Calculated properties

| Formula | Space group | Case | Theory | Remark | Result | experimental value |
|---|---|---|---|---|---|---|
| Ta2O5 | Pbam | -1% uniaxial strain along [100] | HSE06@PBE | - | calculated electronic band gap 4.9 eV | unstrained Ta2O5 (phase not stated): band gap 3.9 eV |
| Ta3NbMo4 | P4/mmm | - | r²SCAN | - | density of states within about 0.2 eV of the Fermi energy 0.657 states/eV per atom | - |
| CrPt2 | Cmcm | - | GGA-PBEsol | - | calculated electronic band gap 0.0 eV | - |
| NaLa2Se3 | P-3m1 | - | LDA | - | density of states within about 0.2 eV of the Fermi energy 0.330 states/eV per atom | - |
| TaAu5 | P-62m | - | BEEF-vdW | - | average volume per atom 18 A^3/atom | - |
| W3MoMn8 | P3m1 | - | r²SCAN | - | a-axis length 4.677 Å; lattice constant c 7.693 Å; density 12.38 g/cm³; average nearest-neighbour interatomic distance 2.439 Å | - |
| BaCaTaNbO6 | F-43m | +1% uniaxial strain along [001] | HISS+SOC | - | density of states within about 0.2 eV of the Fermi energy 0.229 states/eV per atom; E(ε) − E(0) 1.175 meV per atom; σ (uniaxial, tension positive) 2.956 GPa | - |
| UFe2P2 | P4/nmm | +1% biaxial strain in the (001) plane | MACE-MPA-0 (machine-learned potential) | without LO-TO splitting | highest phonon wavenumber at q = 0 (without LO–TO splitting) 361 1/cm | - |
| Be4CdSe2Te3 | R3m | - | r²SCAN | - | average volume per atom 23 A^3/atom | - |
| Fe7Mn | Pmmm | - | PET-OMat-S (machine-learned potential) | - | Hill shear modulus 82.95 GPa; isotropic Young's modulus in the Voigt–Reuss–Hill (VRH) scheme 209.4 GPa; ν (Hill average) 0.262; polycrystalline P-wave velocity 5.607 km s⁻¹; transverse acoustic velocity vT in polycrystalline form 3.183 km s⁻¹; θD from elastic constants 469.4 K | - |
| C14 TaCo2 | P63/mmc | +1.5% uniaxial strain along [11-20] | PBEsol+DMFT | - | long-time d-shell moment in the paramagnet (maximum over sites) 0.291 Bohr magnetons; largest equal-time local magnetic moment of any d shell 1.494 Bohr magnetons; quasi-particle mass in units of the bare band mass 1.375 | - |
| InAl5As4P2 | P3m1 | - | HSE06 | - | average volume per atom 23 A^3/atom | - |